Formula	Space group	Theory	r2SCAN+SOC band gap [eV]	lab value
rhombohedral Ba3Mo2O6N2	R-3m	r2SCAN + spin-orbit coupling	3.43	-
tetragonal Cs2CaH4	I4/mmm	r2SCAN + spin-orbit coupling	3.45	-
monoclinic AgTeO2F	P2_1/m	r2SCAN + spin-orbit coupling	1.80	-
rhombohedral Ba2LaNbO6	R-3	r2SCAN + spin-orbit coupling	3.69	-
AuClF2	Pnna	r2SCAN + spin-orbit coupling	2.06	-
K2Li2CeSe4	C2/m	r2SCAN + spin-orbit coupling	0.97	-
rhombohedral Zn2In2S5	R3m	r2SCAN + spin-orbit coupling	0.36	band gap = 2.62 eV (IIIa, 300 K, direct, E perpendicular to c, reflection)
tetragonal Na4UO5	I4/m	r2SCAN + spin-orbit coupling	2.08	-
rhombohedral Rb4KTl3Cl8	R-3m	r2SCAN + spin-orbit coupling	4.02	-
triclinic C26H24N2O6	P-1	r2SCAN + spin-orbit coupling	1.94	-
tetragonal RbLaSe4	P4/nbm	r2SCAN + spin-orbit coupling	1.14	-
trigonal Y3SeBr4Cl3	P3m1	r2SCAN + spin-orbit coupling	3.49	-
rhombohedral Sr3CaPtO6	R-3c	r2SCAN + spin-orbit coupling	2.81	-
orthorhombic Y3NbO7	C222_1	r2SCAN + spin-orbit coupling	3.35	-
tetragonal AgHgInF6	P4_2nm	r2SCAN + spin-orbit coupling	0.59	-
monoclinic CsNI	C2/m	r2SCAN + spin-orbit coupling	3.17	-
tetragonal AgSb2F11	I4/mcm	r2SCAN + spin-orbit coupling	2.10	-
(NH4)2SnP4O13	P-1	r2SCAN + spin-orbit coupling	5.12	-
orthorhombic YOsH5	Cmcm	r2SCAN + spin-orbit coupling	1.66	-
LaPoCl	P4/nmm	r2SCAN + spin-orbit coupling	0.14	-
monoclinic C10H12F8	P2_1/c	r2SCAN + spin-orbit coupling	7.71	-
C7H7Cl2NO2S	P-1	r2SCAN + spin-orbit coupling	3.79	-
orthorhombic C7H10N2O	Pca2_1	r2SCAN + spin-orbit coupling	3.14	-
orthorhombic RbGe3As3	Pnma	r2SCAN + spin-orbit coupling	0.97	-